Simulation summary

When La<sub>2</sub>ZnSi(010) surface (space group #11) (slab thickness = 8.2 Å) is calculated with r2SCAN, the density of states within about 0.2 eV of the Fermi level is 0.936 states/eV per atom.
We ran mBEEF on a (110) thin film of Co<sub>4</sub>Ni (approximately 8 Å thick, {210} in cubic notation) and found that its density of states within about 0.2 eV of the Fermi level is 0.743 states/eV per atom, its spin polarisation near the Fermi level is -64.52 % and its largest spin moment on one atom is 2.077 μB.